We ran PET-MAD-S 1.6 (machine-learned potential) on Ba2Zn4Bi3P (space group No. 21) ((001)-plane biaxial strain: +3%, cell clamped out of plane) (remark: doubtful: it relaxed to a cell whose proportions differ from the given one's by over 8%) and found that its strain-induced change in total energy is 14.73 meV/atom and its half-trace of the in-plane stress tensor (compression negative) is 2.776 GPa. We ran MACE-MPA-0 (machine-learned potential) on Nb4N5 (space group No. 87) (uniaxial ε_[100] = +1.5%, ε_⊥ = 0) and found that its strain-induced change in total energy is 2.553 meV/atom and its uniaxial stress σ (positive in tension) is 4.644 GPa. We ran DFT (r2SCAN) on KAgSe (space group P4/nmm) (+1.8% shear strain between [001] and [110]) and found that its strain-induced change in total energy is 0.326 meV/atom and its shear stress is 0.223 GPa. We ran PET-OMat-S (machine-learned potential) on ZnO2 (space group Pa-3) (+3% biaxial strain in the (001) plane) and found that its strain-induced change in total energy is 9.980 meV/atom and its half-trace of the in-plane stress tensor (compression negative) is 4.914 GPa. We ran DFT (r2SCAN) on MoNiAl2 (space group No. 225) ((001)-plane biaxial strain: +3%, cell clamped out of plane) (remark: doubtful) and found that its strain-induced change in total energy is 26.14 meV/atom. We ran DFT (r2SCAN) on MgZn2O3 (space group No. 139) ((001)-plane biaxial strain: +2.25%, cell clamped out of plane) and found that its strain-induced change in total energy is 11.19 meV/atom and its half-trace of the in-plane stress tensor (compression negative) is 7.834 GPa. We ran DFT (r2SCAN) on MgInAlO4 (space group No. 160) (uniaxial strain ε = +2% along [0001]) and found that its strain-induced change in total energy is 2.767 meV/atom and its uniaxial stress σ (positive in tension) is 4.188 GPa. We ran r2SCAN+D3(BJ)-ATM on Zn2Ge2P2SbAs (space group No. 1) ((001)-plane biaxial strain: +2.4%, cell clamped out of plane) and found that its strain-induced change in total energy is 12.48 meV/atom and its half-trace of the in-plane stress tensor (compression negative) is 3.558 GPa.